## RbKHgP (P63mc)
HSE06 results
formation energy: -0.09 eV per atom

## In2Cu2Ni2TiZr (P-4m2)
r2SCAN results
remark: without LO-TO splitting
highest Γ-point phonon frequency: 237 1/cm

## Pt3S2O2Te2 (Cm)
optPBE-vdW results
electronic density of states near the Fermi level (within about 0.4 eV): 0.216 states/eV per atom

## MgIr2Ga (P4/mmm)
PET-OMat-S (machine-learned potential) results
formation energy: -0.45 eV per atom